crystal	space group	system	functional	remark	calculated energy band gap [eV]	measured
Al2PAs	R3m	-	DFT (LDA)	-	1.27	-
Cd2Zn2Te3Se	R3m	-	hybrid DFT (HSE06)	-	1.37	-
ZrHf3O8	C222	-	hybrid DFT (HSE06)	-	5.87	-
LiBeAs (001)	P4/nmm	6.1 Å thick film	PBEsol+D3(BJ)	-	1.23	-
diamond cubic Si	Fd-3m	(111) surface, 15.7 Å film, hydrogen-capped	HSE06@PBE	-	1.51	Si (Fd-3m): band gap = 1.14 eV (undoped)
rock salt potassium chloride	Fm-3m	-	HSE06@PBE	-	6.33	band gap = 8.7 eV (single crystal, direct)
BaSrGaVO6	F-43m	-	PBE0	-	3.57	-
TiWN2	P-6m2	-	DFT (PBE)	-	0.00	-
rock salt lithium iodide (110)	-	4.3 Å thick film	HSE06@PBE	-	4.79	bulk LiI (rock salt, Fm-3m): band gap = 6.1 eV (mostly low-temperature values)
GeSi4C (11-20)	P3m1	7.2 Å thick film	DFT (r2SCAN)	-	0.00	-
Cd2HgS2Se	P3m1	-	HSE06@PBE	-	0.96	-
monoclinic InGaO3 (100)	-	12.7 Å thick film	HSE06@PBE	doubtful: differences from other cells or methods may come from unequal k-meshes, smearings or other settings	3.39	bulk InGaO3 (β-Ga2O3 type, C2/m): band gap = 3.3 eV (approximate)